Q: What does r2SCAN+rVV10 give for C4H9ClO2S (space group P2_1/c)?
A: The energy above hull is 104 meV/atom, the cohesive energy is 4.09 eV/atom and the density is 1.54 g/cm³.

Task: estimate the HSE06 hybrid DFT result for Al2AgSe4 (space group I-4).
Answer: computed band gap 0.00 eV

Q: What does r2SCAN meta-GGA give for InZn9Ag2 (space group R-3m)?
A: The nearest neighbours (Zn–Zn) is 2.52 Å, the nearest neighbours (Ag–Zn) is 2.92 Å and the nearest neighbours (Zn–In) is 2.94 Å.

Task: estimate the r2SCAN meta-GGA result for Lu5In3 (space group P63/mcm).
Answer: reflectance (450 nm) 43 %, reflectance (550 nm) 60 %, reflectance (633 nm) 55 % and reflectance (650 nm) 55 %

Task: estimate the r2SCAN+rVV10 result for C12H12N6O8 (space group P2_1/c).
Answer: electron effective mass 3.80 m_e

Q: What does r2SCAN meta-GGA give for ZrOSe (space group P2_13)?
A: The shear modulus is 55.0 GPa, the Young's modulus is 145 GPa, the Poisson ratio is 0.32, the density is 6.19 g/cm³, the hydrostatic bulk modulus is 133 GPa and the universal anisotropy index is 0.05.

Q: What does r2SCAN meta-GGA give for Ta3MnS6 (space group P6_322)?
A: The sizes of spin moments (with spin-orbit coupling, Mn) is 4.15 μB and the net spin moment (with spin-orbit coupling) is 4.39 μB per formula unit.

Task: estimate the r2SCAN meta-GGA result for Ag2Cu (space group I4/mmm) (remark: metallic, and in good metals electrons carry most of the heat).
Answer: bulk over shear modulus 3.76, longitudinal sound speed 3.94 km/s, transverse sound speed 1.75 km/s, mean sound speed 1.97 km/s, Debye temperature 236 K and minimum lattice thermal conductivity 0.67 W/(m K)

Task: estimate the r2SCAN+rVV10 result for CoV2S6 (space group C2/m).
Answer: states at the Fermi level 0.15 per eV per atom

Q: What does r2SCAN meta-GGA give for PdNa2SeS (space group Cmc2_1)?
A: The volume is 21.3 Å³/atom.

Q: What does r2SCAN+rVV10 give for MgRb2Po2 (space group Ibam)?
A: The volume is 42.8 Å³/atom.

Task: estimate the r2SCAN meta-GGA result for Ca3Pd2Zn2As4 (space group P-3m1).
Answer: width of hyperbolic range 0.41 eV and mean interband ε2 from 800 to 2500 nm 5.9